First-principles data

Within EAM (force field), tetragonal Ti3Co2Cu (space group P4/mmm, No. 123) is found to have a mean atomic volume of 14.4 A^3/atom.

The Hf_{Ta} defect (site 1 of 2) in 1T'-TaTe2 (1-in-9 replacement) was studied in HISS, where its density of states within about 0.4 eV of the Fermi energy equals 0.288 states/eV per atom.

ScRh2CoC (space group P4/mmm) was studied in HISS, where its density of states within about 0.4 eV of the Fermi energy equals 0.139 states/eV per atom.

orthorhombic Mg8Au3Bi2 (010) (space group Cmmm, No. 65) (21.9 Å thick film) was studied in HSE06, where its density of states within about 0.2 eV of the Fermi energy equals 0.230 states/eV per atom.

Within LDA, a neutral Ti-on-Ru antisite (site 2 of 3) in Ti2Ru3Sb2 (space group R3m) (28-atom cell) (remark: doubtful: the moment doesn't fit the electron count, so bands are partly filled on this k-mesh) is found to have a net spin magnetic moment per cell of 1.852 μ_B and a maximum site-projected spin moment of 0.709 μ_B.

Ag4Cu3 (space group R-3m) was studied in r2SCAN, where its density of states within about 0.4 eV of the Fermi energy equals 0.269 states/eV per atom.

Within SevenNet-l3i5 (machine-learned potential), tetragonal Na4InBr5 (110) (space group I4/m, No. 87) (13.5 Å thick film) is found to have a surface energy σ of 0.19 J m⁻².

Within HSE06, the Sr_{Ca} defect in tetragonal CaFeCoC2 (space group I-4m2, No. 119) (1-in-5 replacement) is found to have a substitutional energy of 0.27 eV.

A sheet of 1T-HfS2 (space group P-3m1) (1 layer) was studied in rev-vdW-DF2, where its electron affinity χ equals 5.30 eV.

Within rMS-RPBEl, tetragonal ScZr4Cu (110) (space group P4/mmm, No. 123) (8.9 Å thick film) is found to have a vacuum work function of 3.35 eV.

Within GAM, W substituting for Ta in TaNbNi2Al4 (space group Cm) (1 in 4) (remark: doubtful: it includes the strain energy of another functional's geometry) is found to have a substitutional energy of 0.76 eV.

tetragonal TaNbCrFe (110) (space group P4mm, No. 99) (6.5 Å thick film) was studied in r2SCAN, where its vacuum work function equals 4.55 eV.